DFT results

According to DFT (PBEsol), tetragonal Ce₂Ir₃PdSi₄ [P-4m2] (at 2.5 GPa) (remark: doubtful: the average over energy may be far from the value at the Fermi level itself, and can even change the other way) has a density of states within about 0.2 eV of the Fermi energy of 1.014 states/eV per atom.
At the hybrid DFT (HSE06) level, trigonal CsRbCdFeH₆ [P3m1] shows a computed bandgap of 3.43 eV.
At the DFT (PBEsol) level, rhombohedral MgCd₂Zn₄Te₇ [R3m] (at 2 GPa) shows a mean atomic volume of 29.2 A^3/atom.
At the HISS level, HfRhGe [Pnma] shows a computed bandgap of 0.00 eV.
At the PET-OMat-S (machine-learned potential) level, MgTaCo2 [Fm-3m] shows a formation enthalpy of -0.13 eV atom⁻¹.
At the v2-sregTM level, orthorhombic CuPtNi₂Al₂ [Amm2] shows a computed bandgap of 0.00 eV.
According to DFT (r2SCAN), triclinic AlPS₂Se₂ [P1] has a computed bandgap of 2.08 eV.
According to DFT (PBEsol), tetragonal LuCuSb₂ [P4/nmm] has a mean atomic volume of 21.1 A^3/atom.